At the r²SCAN level, W substituting for Cr (WCr) in Rb3Cr2Cl9 (P6_3/mmc) (site fraction 1/4) (remark: doubtful) shows a substitutional energy of 2.51 eV.
At the GGA-PBE level, Ga substituting for Al in ScIn2AlO6 (R3) (1 in 4) shows a substitutional energy of 2.89 eV.
At the r²SCAN level, Hf substituting for In (HfIn) (site 2 of 3) in In3GaAlSb5 (R3m) (site fraction 1/12) (remark: doubtful) shows a substitutional energy of 1.07 eV.
According to PBE+D3(BJ), P substituting for Se (PSe) in WSSe (P-6m2) (site fraction 1/8) has a substitutional energy of 1.25 eV.
At the GGA-PBE level, Zr substituting for Hf (ZrHf) in HfTi2C3 (P-3m1) (site fraction 1/4) shows a substitutional energy of 0.27 eV.
At the SevenNet-0 (machine-learned potential) level, Ni substituting for Pt (NiPt) in NiAs-type PtSn (P6_3/mmc) (site fraction 1/16) shows a substitutional energy of 0.61 eV.
According to PET-MAD-S 1.6 (machine-learned potential), Sb substituting for Sn (SbSn) (site 1 of 2) in Sn2GeSiO8 (Imm2) (site fraction 1/8) has a substitutional energy of 0.91 eV.
At the PBE+D3 level, Se substituting for S (site 2 of 3) in Li2CdSnS4 (Pmn21) (1 in 16) (remark: doubtful: it includes the strain energy of another functional's geometry) shows a substitutional energy of 0.30 eV.
At the PET-OMAD-S (machine-learned potential) level, Na substituting for Zr (NaZr) in ZrFePdSi2 (I-4m2) (site fraction 1/5) shows a substitutional energy of 2.59 eV.
At the DFT-LDA level, P substituting for S (PS) (next to 2 Pt and 1 Sn) in Sn2PtS2Se4 (Cm) (site fraction 1/6) (remark: doubtful: it includes the strain energy of another functional's geometry) shows a substitutional energy of 0.91 eV.
According to PET-OMat-S (machine-learned potential), I substituting for Se (ISe) in a sheet of GePtS2Se2 (site fraction 1/12) has a substitutional energy of 0.49 eV.
According to GGA-PBE, Al substituting for Mg (AlMg) (site 1 of 3) in CaMg7Si4 (P-43m) (site fraction 1/14) (remark: doubtful) has a substitutional energy of 0.58 eV.